Computed values

formula & system & theory & remark & ³⁵Cl isotropic HFCC [MHz] & A$_{aniso}$(³⁵Cl) (A∥ = A$_{iso}$ + 2A_aniso) [MHz] \\
\hline
α-Al$_2$O$_3$ & defect pair of Ca replacing Al and Cl replacing O, charge +1, spin 1/2, about C1 symmetry, nucleus: Cl with 3 Al at 2.13 to 2.24 Å and 1 Ca at 2.51 Å, part of the defect, 6.03 Å from the atom with the most spin & HSE06 & the isotropic part lacks core polarization; in a test radical the isotropic part was over 25% off the all-electron value & 0.51 & 0.53 \\
4H-SiC & defect pair of Cl replacing C and Ti replacing Si, 4H polytype, charge +1, spin 1, on the quasi-cubic site of C and the quasi-cubic site of Si, about Cs symmetry, nucleus: Cl with 3 Si at 2.24 to 2.57 Å and 1 Ti at 2.41 Å, part of the defect, 2.41 Å from the atom with the most spin & DD-PBE0 on HSE06 geometries & the ground state is unsure; the isotropic part lacks core polarization & 40.0 & 0.59 \\